Calculated properties

## reaction Ti(NH3)Cp2* → Ti(NH2)Cp2* + H* on N/Ti-terminated TiN(100)
harmonic transition-state theory on RPBE//rev-vdW-DF2 results
remark: the barrier may be far too high, as the path may not begin at the reactant's lowest pose
log₁₀ of the forward rate constant kf (s⁻¹) at 200 °C: 6.1
log₁₀ of the forward rate constant kf (s⁻¹) at 300 °C: 7.2
log₁₀ of the forward rate constant kf (s⁻¹) at 400 °C: 8.0
log10 kb (s⁻¹ per site, unit coverages) at 300 °C: 0.8

## CH3C(CH2)CH3(ads) → CH3C(CH2)CH2(ads) + H(ads) on Al-terminated NiAl(100)
harmonic transition-state theory on optB88-vdW//rev-vdW-DF2 results
remark: the same calculation in rev-vdW-DF2 missed its lab check on barriers
log₁₀ of the forward rate constant kf (s⁻¹) at 200 °C: 2.3
log₁₀ of the forward rate constant kf (s⁻¹) at 300 °C: 4.0
log₁₀ of the forward rate constant kf (s⁻¹) at 400 °C: 5.3
log10 kb (s⁻¹ per site, unit coverages) at 300 °C: -0.4
base-10 logarithm of the reactive sticking coefficient at 300 °C: 0.0

## cleavage of SiH2I2* into SiHI2* + H* on a tetragonal WSi2(112) slab terminated by Si and pre-covered by 9.6 CO per nm², surface cell area 1.24 nm²
harmonic transition-state theory on optB88-vdW//rev-vdW-DF2 results
remark: the same calculation in rev-vdW-DF2 missed its lab check on clean surfaces' barriers; the surface itself rearranges; the layer rearranges into a lower form than its reference; an adsorbed state may be short-lived; the layer has a lower arrangement that the search missed; counts from the reactant's rearranged layer; the search may have missed a lower arrangement of the layer; may include a further rebuilding of the surface; the layer is metastable; only an estimate, as no saddle converged
log₁₀ of the forward rate constant kf (s⁻¹) at 200 °C: -10.3
log₁₀ of the forward rate constant kf (s⁻¹) at 300 °C: -6.3
log₁₀ of the forward rate constant kf (s⁻¹) at 400 °C: -3.5

## the reaction SiHCl3* → SiHCl2* + Cl* on Si-terminated NbSi2(10-12) precovered with 3.9 N(CH3)2 per nm², 1.53 nm² cell
harmonic transition-state theory on RPBE//rev-vdW-DF2 results
remark: the barrier may be too low, as DFT didn't follow the whole path; the reactant is unbound in this method, so this means little
log₁₀ of the forward rate constant kf (s⁻¹) at 200 °C: -8.4
log₁₀ of the forward rate constant kf (s⁻¹) at 300 °C: -4.7
log₁₀ of the forward rate constant kf (s⁻¹) at 400 °C: -2.1

## the reaction HCHO* → HCO* + H* on Si/Ti-terminated C54-TiSi2(131) (axes a < b < c)
harmonic transition-state theory on RPBE//rev-vdW-DF2 results
log₁₀ of the forward rate constant kf (s⁻¹) at 200 °C: 3.8
log₁₀ of the forward rate constant kf (s⁻¹) at 300 °C: 5.4
log₁₀ of the forward rate constant kf (s⁻¹) at 400 °C: 6.5
log10 kb (s⁻¹ per site, unit coverages) at 300 °C: 7.0
base-10 logarithm of the reactive sticking coefficient at 300 °C: 0.0

## elementary step MoOF4* + Zn* ⟶ MoOF3* + ZnF* on Zn-precovered Mo(110) at 14.3 Zn per nm², surface cell area 1.12 nm²
harmonic transition-state theory on RPBE//rev-vdW-DF2 results
remark: the barrier may be too low, as DFT didn't follow the whole path; DFT didn't follow the whole path; may be too fast, as any rise to the separated fragments isn't counted
lg(kf/s⁻¹) at 200 °C, site-normalised, unit coverages: 12.4
lg(kf/s⁻¹) at 300 °C, site-normalised, unit coverages: 12.5
lg(kf/s⁻¹) at 400 °C, site-normalised, unit coverages: 12.6

## transfer of one hydrogen atom from SiH2Cl2* to the surface, leaving SiHCl2*, on Cl-modified NiSi(111) (Ni/Si-terminated, 6.9 preadsorbed Cl/nm²), surface cell area 1.16 nm²
harmonic transition-state theory on rev-vdW-DF2 results
remark: this method missed its lab check on clean surfaces' barriers
log₁₀ of the forward rate constant kf (s⁻¹) at 200 °C: 4.7
log₁₀ of the forward rate constant kf (s⁻¹) at 300 °C: 5.9
log₁₀ of the forward rate constant kf (s⁻¹) at 400 °C: 6.8
decadic logarithm of the reactive sticking coefficient at 300 °C in the absence of blocking by the layer: -7.0

## the reaction SiCH3* + H* → CH4* + Si* on Mo/Si-terminated tetragonal MoSi2(110)
harmonic transition-state theory on rev-vdW-DF2 results
remark: this method missed its lab check on barriers
lg(kf/s⁻¹) at 200 °C, site-normalised, unit coverages: -11.3
lg(kf/s⁻¹) at 300 °C, site-normalised, unit coverages: -7.1
lg(kf/s⁻¹) at 400 °C, site-normalised, unit coverages: -4.2
log10 kb (s⁻¹ per site, unit coverages) at 300 °C: -6.4

## Al(CH2CHCH2)I(ads) → Al(CH2CHCH2)(ads) + I(ads) on Al-terminated Ni2Al3(10-11)
harmonic transition-state theory on RPBE//rev-vdW-DF2 results
log₁₀ of the forward rate constant kf (s⁻¹) at 200 °C: 10.8
log₁₀ of the forward rate constant kf (s⁻¹) at 300 °C: 11.0
log₁₀ of the forward rate constant kf (s⁻¹) at 400 °C: 11.2
log10 kb (s⁻¹ per site, unit coverages) at 300 °C: 9.7

## the reaction RuCl4* + B* → RuCl3* + BCl* on Ru(0001) precovered with 23.6 B per nm², 1.02 nm² cell
harmonic transition-state theory on r2SCAN+rVV10//rev-vdW-DF2 results
remark: the same calculation in rev-vdW-DF2 missed its lab check on clean surfaces' barriers; the surface itself rearranges; a bond is so stretched that an adsorbate may be little more than its pieces; an adsorbed state may be short-lived; the layer has a lower arrangement that the search missed; the barrier may be far too high, as the path may not begin at the reactant's lowest pose; the search may have missed a lower arrangement of the layer; the barrier may be far too high, as the top wasn't joined to the reactant; the barrier may be too low, as DFT didn't follow the whole path; no saddle, as the path falls straight to the products; may be too fast, as any rise to the separated fragments isn't counted
lg(kf/s⁻¹) at 200 °C, site-normalised, unit coverages: 4.5
lg(kf/s⁻¹) at 300 °C, site-normalised, unit coverages: 6.0
lg(kf/s⁻¹) at 400 °C, site-normalised, unit coverages: 7.1

## elementary step TaF5* → TaF4* + F* on the Si termination of TaSi2(10-12) at 17.7 nm⁻² Ta precoverage, surface cell area 1.53 nm²
harmonic transition-state theory on optB88-vdW//rev-vdW-DF2 results
remark: the same calculation in rev-vdW-DF2 missed its lab check on clean surfaces' barriers; an adsorbed state may be short-lived; the layer has a lower arrangement that the search missed; the surface itself rearranges; a lower path, on which other bonds change too, may exist; may be too fast, as any rise to the separated fragments isn't counted
log₁₀ of the forward rate constant kf (s⁻¹) at 200 °C: 7.1
log₁₀ of the forward rate constant kf (s⁻¹) at 300 °C: 8.0
log₁₀ of the forward rate constant kf (s⁻¹) at 400 °C: 8.7

## reaction Ir(MeCp)(chd)* + O* → Ir(cyclo[CH2CHCHCHCHCH])(MeCp)* + OH* on Ir(100), chd: 1,3-cyclohexadiene
harmonic transition-state theory on RPBE//rev-vdW-DF2 results
remark: an adsorbate's ring lies on the surface, and has nearly left its metal; DFT didn't follow the whole path
lg(kf/s⁻¹) at 200 °C, site-normalised, unit coverages: 2.3
lg(kf/s⁻¹) at 300 °C, site-normalised, unit coverages: 4.0
lg(kf/s⁻¹) at 400 °C, site-normalised, unit coverages: 5.3

## reaction Cu(P(CH3)3)(acac)* → Cu(P(CH3)3)* + acac* on Al-terminated θ-CuAl2(001) precovered with 16.4 H per nm², 1.83 nm² cell, acac: acetylacetonate
harmonic transition-state theory on rev-vdW-DF2 results
remark: this method missed its lab check on clean surfaces' barriers; the surface itself rearranges; a bond is so stretched that an adsorbate may be little more than its pieces; the layer rearranges into a higher form than its reference, and a lower one may exist; an adsorbed state may be short-lived; it may split as it lands; may include a further rebuilding of the surface; may be too fast, as any rise to the separated fragments isn't counted; further bonds break past the saddle
log₁₀ of the forward rate constant kf (s⁻¹) at 200 °C: 12.2
log₁₀ of the forward rate constant kf (s⁻¹) at 300 °C: 12.4
log₁₀ of the forward rate constant kf (s⁻¹) at 400 °C: 12.5

## decomposition of adsorbed Al(CH3)2Cl to adsorbed Al(CH3)Cl and CH3 over Al/Rh-terminated RhAl(110) with 15.8 preadsorbed rhodium atoms per square nanometer, surface cell area 1.01 nm²
harmonic transition-state theory on optB88-vdW//rev-vdW-DF2 results
remark: the same calculation in rev-vdW-DF2 missed its lab check on clean surfaces' barriers; an adsorbed state may be short-lived; it may split as it lands; no saddle, as the path falls straight to the products; may be too fast, as any rise to the separated fragments isn't counted
log₁₀ of the forward rate constant kf (s⁻¹) at 200 °C: 13.0
log₁₀ of the forward rate constant kf (s⁻¹) at 300 °C: 12.9
log₁₀ of the forward rate constant kf (s⁻¹) at 400 °C: 12.8

## reaction PtCl2(CO)2* + H* → PtCl(CO)2* + HCl* on Si-terminated PtSi(011) (axes b < a < c) precovered with 2.5 H per nm², surface cell area 1.58 nm²
harmonic transition-state theory on optB88-vdW//rev-vdW-DF2 results
remark: the same calculation in rev-vdW-DF2 missed its lab check on clean surfaces' barriers; a pose with a barely broken bond is lower; an adsorbed state may be short-lived; it may split as it lands; the barrier may be too high, as the path starts above the reactants' lowest state; may be too fast, as any rise to the separated fragments isn't counted
lg(kf/s⁻¹) at 200 °C, site-normalised, unit coverages: 2.3
lg(kf/s⁻¹) at 300 °C, site-normalised, unit coverages: 4.2
lg(kf/s⁻¹) at 400 °C, site-normalised, unit coverages: 5.5

## loss of one H atom from adsorbed HCOOH to the Pt(111) surface, leaving HCOO* and H*
harmonic transition-state theory on RPBE//rev-vdW-DF2 results
log₁₀ of the forward rate constant kf (s⁻¹) at 200 °C: 7.3
log₁₀ of the forward rate constant kf (s⁻¹) at 300 °C: 8.2
log₁₀ of the forward rate constant kf (s⁻¹) at 400 °C: 8.9
log10 kb (s⁻¹ per site, unit coverages) at 300 °C: 9.1
base-10 logarithm of the reactive sticking coefficient at 300 °C: -8.8